substitutional N at the O site in a-InGaZnO with In:Ga:Zn = 2:2:1 (in place of an O atom that had three In neighbors at 2.05, 2.07 and 2.14 Å, Fermi level at the bottom of the conduction band, with 1/2 N₂ and 1/2 O₂ as references) was studied in HSE06 (relaxed in HSE06) (remark: a learned potential made the glass; not checked against measurements, and a related check on crystals missed; one site in one model), where its E_form, charge state +1 equals 5.23 eV and its E_form, charge state -1 equals 3.85 eV. Within r²SCAN+rVV10//rev-vdW-DF2, Ti(CH3CH(CH2)CH3)(CH3)Cl2 adsorbed on Al-terminated γ-TiAl(110) (remark: the same calculation in rev-vdW-DF2 missed its lab check; the slab's lower magnetic state isn't used) is found to have an E_f (vs. Ti(s), CH₄(g), HCl(g), H₂(g)) of -1.44 eV. Within optB88-vdW//rev-vdW-DF2, CH₂CC/Mo(110) (remark: the same calculation in rev-vdW-DF2 missed its lab check) is found to have a formation energy (reference species: CH₄(g), H₂(g)) of 2.40 eV. Rh(CH₃C(CH₂)CH₃)(PF₃)₂ adsorbed on the Al/Rh-terminated RhAl(110) surface was studied in optB88-vdW//rev-vdW-DF2 (remark: the same calculation in rev-vdW-DF2 missed its lab check; a bond is so stretched that an adsorbate may be little more than its pieces; some starts fell apart, so it may be short-lived), where its ΔE_form, energy zero set by solid Rh and CH₄, HF, PH₃ and H₂ gases equals -2.91 eV. an O vacancy near the interface of amorphous HfO2 on monolayer MoS2 (4.2 Å into the amorphous HfO2 from interface 1, at a site bonded to 3 Hf, Fermi level at the VBM of monolayer MoS2, against O2 molecules) was studied in HSE06+D3(BJ) (remark: one site in one model; a lower structure may be missing; not checked against measurements), where its E_form(q = +2) equals 0.76 eV. Within RPBE//rev-vdW-DF2, CH-precovered Ir(111) (5.8 CH per nm²) with adsorbed HCO (lateral cell area: 1.03 nm²) (remark: the same calculation in rev-vdW-DF2 missed its lab check on clean surfaces) is found to have a formation energy relative to CH₄(g), H₂O(g) and H₂(g) of 2.22 eV and a coverage-induced change in adsorption energy from the clean surface (positive if weaker) of 0.44 eV. fluorine interstitial (F_i) in a-In-Ga-Zn-O with In:Ga:Zn = 1:2:1 (site average, E_F at the conduction-band edge, referenced to ½F₂) was studied in DD-PBE0 (remark: a learned potential made the glass; not checked against measurements), where its E_form, charge state -1 equals -3.73 eV. fluorine interstitial (F_i) in amorphous In-Zn oxide with In:Zn = 1:3 (fluoride site at q = -1, bond lengths F–Zn 2.04 and 2.36 Å, F–In 2.31 Å, E_F at the CBM, referenced to ½F₂) was studied in HSE06 (relaxed in HSE06) (remark: a learned potential made the glass; not checked against measurements; one site in one model), where its E_form, charge state -1 equals -2.90 eV. Cl_i in a melt-quenched a-InGaZnO₄ model, dT/dt = -3 K/ps during the quench (at a site where it rests at charge -1 as a chloride ion, with Cl bonded to Ga at 2.47 Å, In at 2.55 Å, Zn at 2.75 Å, Fermi level at the conduction band minimum, against ½Cl2) was studied in HISS (remark: a learned potential made the glass; not checked against measurements; one site in one model; includes a lasting rearrangement of the glass), where its E_form, charge state -1 equals -1.31 eV. Within RPBE//rev-vdW-DF2, CH₂CHCH/IrAl(110) with mixed Al/Ir termination (remark: the same calculation in rev-vdW-DF2 missed its lab check) is found to have a formation energy (reference species: CH₄(g), H₂(g)) of 3.81 eV. Within optB88-vdW//rev-vdW-DF2, Ti(CH3)2Cp adsorbed on Al-terminated Al3Ti(110) (remark: the same calculation in rev-vdW-DF2 missed its lab check) is found to have a formation energy relative to Ti(s), CH₄(g) and H₂(g) of 5.11 eV. SiOC(CF₃)(CHC(CF₃)(O)) adsorbed on the Ru(0001) surface was studied in r²SCAN+rVV10//rev-vdW-DF2 (remark: the same calculation in rev-vdW-DF2 missed its lab check), where its ΔE_f (references: H₂O(g), CH₄(g), SiH₄(g), HF(g), H₂(g)) equals 6.64 eV.